Computed values

Q: What does HSE06 give for the Y_Hf–Y_Hf pair in hafnon (hafnium(IV) silicate) (charge-state-specific ground-state geometry) (remark: the pair may not be bound; not checked against measurements)?
A: The trap level Et − Ev (−2/−1) is 0.80 eV, the ∂(ε(-1/-2) − E_VBM)/∂P is 1 meV/GPa and the rate of change with pressure of EC − ET for the (-1/-2) level is 23 meV/GPa.

Q: What does HSE06 give for a Si_i center in cubic ordered Mg0.25Zn0.75Se [P-43m] (ordered phase of the alloy) (remark: a lower state may be missing; this method missed its lab check)?
A: The lowest stable charge state is 0.00 e.

Q: What does RPBE on rescaled PBEsol geometries give for a free-standing 1.74 nm diameter [110] nanowire of CoAl [Pm-3m] (84 atoms per repeat, as Al42Co42) (remark: not checked against measurements)?
A: The E − E_bulk per atom at 0 K is 0.398 eV/atom and the excess energy normalized by the nominal surface area at 0 K is 2.38 J/m^2.

Task: estimate the LAK ΔSCF on r2SCAN geometries result for an In atom (with a share of the trapped electrons; neighbours O at 2.07, 2.12, 2.17 and 2.50 Å; nearest metal In at 2.89 Å; 1.9 Å from the defect) at an O vacancy with one H 3.3 Å away (charge -1; as H on metal; the missing O was bonded to 3 In; the metals nearest to the vacant site are In at 1.4 Å, In at 1.9 Å, In at 2.3 Å, In at 3.1 Å and In at 3.8 Å) in amorphous In2O3 (remark: not checked against measurements; a learned potential made the glass; metals trap two of the electrons, and in HSE06 such forms are almost never as stable as charge +1; without the cell's charged background, about 0.2 eV higher per unit of positive charge).
Answer: ΔBE(In 3d) relative to the In mean in the defect-free film -0.42 eV

Q: What does ωB97M-V/SMD//B3LYP-D4 give for TS1 of aqueous Si-N bond scission by acid hydrolysis with H3O⁺ in the SiN cluster model Si(NH2)3-NH2 (1 further explicit water, etchant at 1 mol/L, associative path; at this point: Si-O forms)?
A: The Si(central)–N(leaving) Wiberg index is 0.49, the net atomic charge of the silicon centre from intrinsic atomic orbitals is 1.75 e, the IAO charge q(N) of the leaving atom is -0.77 e and the Wiberg index of the developing Si···O bond is 0.18.

Task: estimate the r2SCAN result for cleavage along the (100) plane of cubic Ir-Ta compound Ir3Ta [Pm-3m] (L1₂, split between a mixed Ir+Ta plane and a pure Ir plane 1.95 Å apart) (remark: not checked against measurements).
Answer: work of cleavage into two relaxed (1×1) surfaces 7.15 J/m^2, rigid decohesion energy (sum over both surfaces, no relaxation) 7.45 J/m^2, critical cleavage stress σc for rigid separation 50.6 GPa, opening δ at σ_max 0.6 Å and unrelaxed cleavage energy per broken bond 0.88 eV

Task: estimate the LDA on r2SCAN+rVV10 geometries result for the W/o-ZrO2/W stack in short circuit ((001)-oriented Pca2_1 film, (110)-oriented metal) (8 cation planes thick, bcc W strained to fit the film, abrupt single-domain model, polarization counted from cubic fluorite, with 1/2 O added for each outermost cation at its top interface, polarized toward the top interface) (remark: not checked against measurements).
Answer: internal electric field along the film normal (positive along the polarization) -1.4 MV/cm

Q: What does r2SCAN+rVV10//rev-vdW-DF2 give for atomic H adsorbed on Si-terminated C54-TiSi2(111) precovered with 17.6 H per nm² (1.36 nm² cell) (remark: the same calculation in rev-vdW-DF2 missed its lab check on clean surfaces; the surface itself rearranges; the layer has a lower arrangement that the search missed; the search may have missed a lower arrangement of the layer; may include a further rebuilding of the surface)?
A: The ΔEf (vs. H2(g)) is -0.28 eV and the ΔE_ads relative to the clean surface (positive = weaker adsorption) is 0.03 eV.

Task: estimate the rev-vdW-DF2 result for hexagonal tungsten(IV) sulfide (WS2) [P6_3/mmc] (polytype 2H, tensile axis [2-1-10], other σij = 0) (remark: the structure may change to another form before the highest stress).
Answer: tensile Cauchy stress σ at a strain of 15.3% 18.4 GPa, tensile Cauchy stress σ at a strain of 15.6% 18.1 GPa, tensile Cauchy stress σ at a strain of 15.9% 18.5 GPa, tensile Cauchy stress σ at a strain of 16.2% 18.4 GPa, tensile Cauchy stress σ at a strain of 17.5% 18.7 GPa and tensile Cauchy stress σ at a strain of 20% 19.3 GPa

Task: estimate the RPBE result for Mn diffusion along the coincidence interface of Cu(001) with TiN(001) (periodic interface cell with 13:9 surface cells, 33.7° between the lattices, TiN strain 1.5% × 1.5%) (remark: the same calculation in r2SCAN missed its lab check; an idealized interface).
Answer: segregation energy from the energetically most favorable site in bulk copper (negative if exothermic) -0.47 eV

Task: estimate the harmonic transition-state theory on optB88-vdW//rev-vdW-DF2 result for the reaction Si2H6* → SiH3SiH2* + H* on Ni-terminated δ-Ni2Si(100) (axes b < a < c) precovered with 5.7 CO per nm² (1.05 nm² cell) (remark: the same calculation in rev-vdW-DF2 missed its lab check on clean surfaces' barriers).
Answer: log10 of the reactive sticking coefficient at 300 °C, neglecting site blocking by the layer 0.0

Q: What does PBEsol give for interstitial Al in PdAl [P213] (remark: not checked against measurements; its lowest form is Al on Pd's site plus Pd interstitial)?
A: The pairing energy (Al on Pd's site and Pd interstitial, energy cost of separating the pair) is 1.24 eV.

Q: What does r2SCAN give for a Zn atom (neighbours O at 1.88, 1.93 and 1.94 Å; nearest metal Zn at 3.01 Å; 2.13 Å from the defect) at an O vacancy (charge +2; the missing O was bonded to 4 Zn; nearest metals Zn at 1.8 Å, Zn at 1.9 Å, Zn at 2.0 Å, Zn at 2.1 Å and Zn at 3.0 Å) in amorphous indium zinc oxide with an atomic In:Zn ratio of 1:3 (remark: not checked against measurements; a learned potential made the glass; without the cell's charged background, about 0.2 eV higher per unit of positive charge; with the core hole its sign may differ)?
A: The initial-state ΔBE(Zn 1s) vs. the Zn mean in the defect-free film is 0.97 eV and the Zn 1s binding energy shift in the initial-state approximation, relative to the same atom without the defect is 1.12 eV.

Task: estimate the r2SCAN on HSE06 geometries result for the Sc_Si–V_C pair in 4H-carborundum [P6_3mc] (4H polytype, charge 0, spin 1/2, on the hexagonal site of C and the quasi-cubic site of Si, about Cs symmetry, nucleus: Si with 4 C at 1.88 to 1.91 Å, 3.0 Å from the atom with the most spin).
Answer: net spin within the atom's Voronoi cell 0.023 electrons

Q: What does RPBE-D3(0) on r2SCAN+rVV10 geometries give for a single P atom on suspended monolayer h-BN with a tetravacancy formed by removing one N and its three nearest neighbours, its 6 edge atoms substituted by O (position: landing site)?
A: The M_tot (spin) is 3 Bohr magnetons.

Q: What does G0W0@ωB97X-D3(BJ)//ωB97X-D3(BJ) give for gaseous VCl3(SH) (name: trichloro(sulfanyl)vanadium) (remark: not checked against measurements)?
A: The vertical ionization energy from occupied level 13 (counted from the HOMO, degenerate levels as one) is 13.9 eV, the vertical ionization energy from occupied level 14 (counted from the HOMO, degenerate levels as one) is 13.9 eV, the vertical ionization energy from occupied level 15 (counted from the HOMO, degenerate levels as one) is 14.9 eV, the vertical ionization energy from occupied level 16 (counted from the HOMO, degenerate levels as one) is 14.9 eV, the vertical ionization energy from occupied level 17 (counted from the HOMO, degenerate levels as one) is 23.0 eV and the vertical ionization energy from occupied level 18 (counted from the HOMO, degenerate levels as one) is 25.0 eV.

Q: What does r2SCAN+rVV10//rev-vdW-DF2 give for the reaction of one gaseous Mo(C6H6)2 with 6 gaseous NH3 to give solid molybdenum plus one gaseous C6H6, 6 gaseous HCN and 9 gaseous H2 (remark: this method missed its lab check, putting depositions too far uphill)?
A: The electronic reaction energy ΔEr is 12.79 eV, the Gibbs reaction energy at 200 °C, all gases at 1 bar each is 4.74 eV, the Gibbs reaction energy at 300 °C, all gases at 1 bar each is 3.49 eV and the Gibbs reaction energy at 400 °C, all gases at 1 bar each is 2.23 eV.

Task: estimate the r2SCAN+rVV10 result for Nb_2 on H-terminated Si(100)-(2×1), one H per dimer atom (putative ground state, reactive adsorption included) (remark: an atom lies within the surface; the lowest form lies wholly beneath the top layer; it reacts with the surface, and a lower structure may well be missing).
Answer: d_min(Nb-Nb) in the cluster 3.34 Å, shortest adsorbate–Si(surface) distance 2.41 Å, Σq_Bader over the cluster atoms 1.59 e, cluster net spin magnetic moment from Hirshfeld analysis 1.1 Bohr magnetons and cluster adhesion energy referenced to the unrelaxed gas-phase cluster in its supported shape (positive means bound) 8.36 eV

Q: What does harmonic transition-state theory on r2SCAN+rVV10//rev-vdW-DF2 give for SiHCl3* dissociation into SiHCl2* and Cl* on Si-terminated NbSi2(10-12) with 5.2 preadsorbed I atoms per nm² (1.53 nm² surface supercell) (remark: the same calculation in rev-vdW-DF2 missed its lab check on clean surfaces' barriers; the surface itself rearranges)?
A: The decadic logarithm of the forward rate coefficient in s⁻¹ at 200 °C is -6.3, the decadic logarithm of the forward rate coefficient in s⁻¹ at 300 °C is -3.1 and the decadic logarithm of the forward rate coefficient in s⁻¹ at 400 °C is -0.9.

Q: What does HSE06 on r2SCAN geometries give for substitutional S on the As site at the Al-core 90° Shockley partial in cubic aluminium arsenide (AlAs) [F-43m] (Burgers vector 1/6⟨112⟩, line along ⟨110⟩, glide plane (111), core structure: glide set, with the double-period reconstruction, one defect per 16.1 Å of line) (remark: the same calculation in r2SCAN missed its lab check in Si; includes the potential of a charged line, which depends on the cell)?
A: The defect–dislocation binding energy for q = +1, positive for attraction is 0.69 eV.

Task: estimate the DD-RSH-CAM result for a Mn_Al center in cubic ordered In0.25Al0.75P [P-43m] (ordered phase of the alloy) (remark: this method missed its lab check).
Answer: maximum stable charge state 1 e and lowest stable charge state -1 e

Task: estimate the rev-vdW-DF2//r2SCAN+rVV10 result for the reaction N-H* + MgCp2 → N-Mg(C5H5)* + CpH (first ligand exchange) on TiN(111) capped by a complete NH layer occupying the next N layer's sites (surface cell area 0.93 nm²) (remark: r2SCAN+rVV10 missed its lab check on barriers).
Answer: forward activation energy, maximum minimum-to-transition-state rise 0.62 eV, transition-state energy relative to the separated reactants 0.16 eV, reverse activation energy from the adsorbed products 1.25 eV and overall energy barrier including desorption (largest rise from any state to a later one) 0.62 eV

Task: estimate the r2SCAN with half a core hole result for an O atom (neighbours Ga at 1.78 Å (which has 4 O), Ga at 1.83 Å (4 O), Zn at 2.00 Å (4 O)) in amorphous gallium zinc oxide with an atomic Ga:Zn ratio of 1:5 (undefected host, quenched structure no. 1, broadening width 1 eV, energies corrected to reproduce the experimental peak in ZnO) (remark: such values missed their lab check; a learned potential made the glass).
Answer: onset energy of the oxygen K-edge NEXAFS spectrum at the 0.25 Mb level 532.53 eV, O K-edge XAS centroid (528–548 eV) 539.40 eV, O K-edge XAS peak position (1st of 3 peaks) 537.4 eV, O K-edge XAS peak position (peak 2 of 3) 540.9 eV and energy of the 3rd of 3 absorption maxima at the oxygen K edge 547.3 eV

Task: estimate the PBEsol result for the band of the bend of CH bonded to two C and Ru (mixed with the C-C stretch of CH bonded to two C and Ru; the 3rd highest in wavenumber of 4 such; 2 modes per cell) at the reacting site after the step N-H* + RuCp2 → N-Ru(C5H5)* + CpH on β-Si3N4(0001) with 6.0 NH2 and 6.0 NH per nm² (1.5 nm² cell) (remark: such values missed their lab check in r2SCAN+rVV10; the product may have lower forms).
Answer: intensity-weighted harmonic frequency ΣI_iω_i/ΣI_i 974 cm-1